DD-r²SCAN predicts that the Mg_{Hf}–Vac_{O} center in ordered Hf0.5Zr0.5O2 [Pc] (an ordered alloy, in its lowest form at each charge) (remark: not checked against measurements) has a lowest diagonal component of the elastic dipole tensor in its principal axes, for charge state -2 and a Fermi level at the valence band edge (positive if it swells the crystal) of -5.2 eV, a middle of the three eigenvalues of the elastic dipole P, charge state q = -2, Fermi level pinned at the VBM, P > 0 for expansion of -2.1 eV and a largest elastic dipole eigenvalue at charge -2, Fermi energy at the valence-band maximum (positive if the lattice expands) of 4.7 eV.
HSE06 predicts that the Nb_{Hf}–Sc_{Hf} center in monoclinic hafnium(IV) oxide (in its lowest form at each charge) (remark: the supercell may bias an open shell's anisotropy; not checked against measurements) has a lowest diagonal component of the elastic dipole tensor in its principal axes, for charge state +1 and a Fermi level at the valence band edge (positive if it swells the crystal) of -7.6 eV, a middle of the three eigenvalues of the elastic dipole P, charge state q = +1, Fermi level pinned at the VBM, P > 0 for expansion of -2.3 eV and a largest elastic dipole eigenvalue at charge +1, Fermi energy at the valence-band maximum (positive if the lattice expands) of -2.0 eV.